Simulation summary

Task: estimate the PBE+D3(BJ) result for an atomically thin sheet of 1T-titanium(IV) selenide (thickness of 2 layers).
Answer: average nearest-neighbor distance ⟨d_NN⟩ 2.543 angstrom, thickness excluding van der Waals radii 9.073 angstrom and mean interlayer distance 5.936 angstrom

Task: estimate the PBE result for a (100)-oriented TiVO₄ surface [I4̄m2] (5.7 Å slab).
Answer: average nearest-neighbor distance ⟨d_NN⟩ 1.853 angstrom, slab thickness d between the centres of the outermost atoms 4.573 angstrom and closest atom–atom distance 1.752 angstrom

Q: What does PBEsol give for a (010)-oriented Ga₃P₂As surface [Cm] (11.7 Å slab)?
A: The average nearest-neighbor distance ⟨d_NN⟩ is 2.355 angstrom, the slab thickness d between the centres of the outermost atoms is 10.41 angstrom and the closest atom–atom distance is 2.319 angstrom.

Task: estimate the PBE result for a (100)-oriented RuB2-type osmium diboride surface (7.2 Å slab).
Answer: average nearest-neighbor distance ⟨d_NN⟩ 1.901 angstrom, slab thickness d between the centres of the outermost atoms 5.679 angstrom and closest atom–atom distance 1.724 angstrom

Task: estimate the PBE+D3(BJ) result for an atomically thin sheet of HfVS₄ [P2/m] (1L).
Answer: average nearest-neighbor distance ⟨d_NN⟩ 2.418 angstrom, thickness excluding van der Waals radii 2.978 angstrom, a-axis length 3.415 angstrom and unit-cell parameter b 5.929 angstrom

Task: estimate the PBEsol result for the (0001) surface of Co3Ga [P63/mmc] (6.1 Å film).
Answer: average nearest-neighbor distance ⟨d_NN⟩ 2.452 angstrom, slab thickness d between the centres of the outermost atoms 4.457 angstrom and closest atom–atom distance 2.437 angstrom

Q: What does PBE give for a (010)-oriented HfZrTiN₃ surface [Imm2] (9.0 Å slab)?
A: The average nearest-neighbor distance ⟨d_NN⟩ is 2.144 angstrom, the slab thickness d between the centres of the outermost atoms is 6.852 angstrom and the closest atom–atom distance is 2.054 angstrom.

Task: estimate the PBEsol result for a (001)-oriented film of MgMnGe (thickness ≈ 13 Å, Cd substituted for the outermost Mg).
Answer: average nearest-neighbor distance ⟨d_NN⟩ 2.562 angstrom, thickness excluding van der Waals radii 10.64 angstrom and minimum distance d_min from a substitution site to any atom in the rest of the slab 2.754 angstrom

Q: What does PBEsol give for a (112̄0)-oriented wurtzite gallium monophosphide surface [P6₃mc] (7.7 Å slab)?
A: The average nearest-neighbor distance ⟨d_NN⟩ is 2.317 angstrom, the slab thickness d between the centres of the outermost atoms is 6.121 angstrom and the closest atom–atom distance is 2.295 angstrom.

Task: estimate the r2SCAN result for a (001)-oriented ordered Zr₀.₅Ti₀.₅O₂ surface [P2₁] (5.1 Å slab).
Answer: average nearest-neighbor distance ⟨d_NN⟩ 1.942 angstrom, slab thickness d between the centres of the outermost atoms 4.397 angstrom and closest atom–atom distance 1.901 angstrom

Task: estimate the PBE result for a (112̄0)-oriented Nb₃W₂Mo surface [P3m1] (4.6 Å slab).
Answer: average nearest-neighbor distance ⟨d_NN⟩ 2.608 angstrom, slab thickness d between the centres of the outermost atoms 2.343 angstrom and closest atom–atom distance 2.550 angstrom

Task: estimate the PBE result for a (101̄0)-oriented CrMoN₂ surface [P6₃/mmc] (9.6 Å slab) (remark: doubtful).
Answer: average nearest-neighbor distance ⟨d_NN⟩ 2.037 angstrom, slab thickness d between the centres of the outermost atoms 8.624 angstrom and closest atom–atom distance 1.950 angstrom

Task: estimate the PBEsol result for the (100) surface of PdNiGeSi [Pmn21] (3.4 Å film).
Answer: average nearest-neighbor distance ⟨d_NN⟩ 2.245 angstrom, slab thickness d between the centres of the outermost atoms 2.198 angstrom and closest atom–atom distance 2.168 angstrom

Task: estimate the r2SCAN result for a (110)-oriented NaBi surface [P4/mmm] (4.8 Å slab).
Answer: average nearest-neighbor distance ⟨d_NN⟩ 3.210 angstrom, slab thickness d between the centres of the outermost atoms 2.607 angstrom and closest atom–atom distance 3.099 angstrom

Q: What does PBE+D3(BJ) give for an atomically thin sheet of AuAlSe₂ [Pmn2₁] (thickness of 3 layers)?
A: The average nearest-neighbor distance ⟨d_NN⟩ is 2.448 angstrom, the thickness excluding van der Waals radii is 14.23 angstrom and the mean interlayer distance is 5.468 angstrom.

Q: What does LDA give for a (112̄0)-oriented BeSnAs₂ surface [R3m] (7.9 Å slab)?
A: The average nearest-neighbor distance ⟨d_NN⟩ is 2.311 angstrom, the slab thickness d between the centres of the outermost atoms is 6.556 angstrom and the closest atom–atom distance is 2.176 angstrom.

Task: estimate the PBEsol result for a (112̄0)-oriented TiRh surface [R3̄m] (10.2 Å slab).
Answer: average nearest-neighbor distance ⟨d_NN⟩ 2.566 angstrom, slab thickness d between the centres of the outermost atoms 8.804 angstrom and closest atom–atom distance 2.468 angstrom

Q: What does PBE give for a (110)-oriented rocksalt titanium(III) nitride surface (10.5 Å slab)?
A: The average nearest-neighbor distance ⟨d_NN⟩ is 2.059 angstrom, the slab thickness d between the centres of the outermost atoms is 8.938 angstrom and the closest atom–atom distance is 1.990 angstrom.

Task: estimate the PBE result for the (110) surface of Na2HgO2 [I4/mmm] (7.4 Å film).
Answer: average nearest-neighbor distance ⟨d_NN⟩ 2.129 angstrom, slab thickness d between the centres of the outermost atoms 5.089 angstrom and closest atom–atom distance 1.987 angstrom

Task: estimate the LDA result for a (010)-oriented silicon(IV) oxide surface [Cc] (4.3 Å slab).
Answer: average nearest-neighbor distance ⟨d_NN⟩ 1.627 angstrom, slab thickness d between the centres of the outermost atoms 2.224 angstrom and closest atom–atom distance 1.608 angstrom

Task: estimate the PBEsol result for the (010) surface of HfZrO4 [P21/m] (5.4 Å film).
Answer: average nearest-neighbor distance ⟨d_NN⟩ 2.049 angstrom, slab thickness d between the centres of the outermost atoms 4.592 angstrom and closest atom–atom distance 1.951 angstrom

Task: estimate the PBEsol result for the (100) surface of Mn2Fe2Co [C2/m] (11.5 Å film).
Answer: average nearest-neighbor distance ⟨d_NN⟩ 2.376 angstrom, slab thickness d between the centres of the outermost atoms 10.27 angstrom and closest atom–atom distance 2.368 angstrom

Task: estimate the PBE result for a (0001)-oriented Ni₂Ga₃ surface [P3̄m1] (4.9 Å slab).
Answer: average nearest-neighbor distance ⟨d_NN⟩ 2.502 angstrom, slab thickness d between the centres of the outermost atoms 3.429 angstrom and closest atom–atom distance 2.492 angstrom

Q: What does PBE give for a (101̄0)-oriented h-BN-type magnesium monoxide surface (9.1 Å slab)?
A: The average nearest-neighbor distance ⟨d_NN⟩ is 2.000 angstrom, the slab thickness d between the centres of the outermost atoms is 7.060 angstrom and the closest atom–atom distance is 1.976 angstrom.